Simulation summary

With transition-state theory with Eckart tunneling on r²SCAN-D4//ωB97X-D3(BJ), we obtain for the insertion channel of the gas-phase SiF2 + SiCl(CH3)3 reaction leading to CH3SiCl(CH3)SiF2CH3 (remark: the same calculation in ωB97M-V missed its lab check on rates; may be far slower at low pressure) a log10 k_HPL at 100 °C (k in cm³/molecule/s) of -31.9, a log10 k_HPL at 200 °C (k in cm³/molecule/s) of -28.3, a log10 k_HPL at 300 °C (k in cm³/molecule/s) of -25.9 and a log10 k_HPL at 400 °C (k in cm³/molecule/s) of -24.2.

With transition-state theory with Eckart tunneling on PW6B95-D3(BJ)//ωB97X-D3(BJ), we obtain for the gas-phase reaction RuH(O)F3 + H2 → RuH2(O)F2 + HF (remark: the same calculation in ωB97M-V missed its lab check on rates; a species has a lower, rearranged form) a log10 k_HPL at 100 °C (k in cm³/molecule/s) of -27.0, a log10 k_HPL at 200 °C (k in cm³/molecule/s) of -23.9, a log10 k_HPL at 300 °C (k in cm³/molecule/s) of -21.8 and a log10 k_HPL at 400 °C (k in cm³/molecule/s) of -20.3.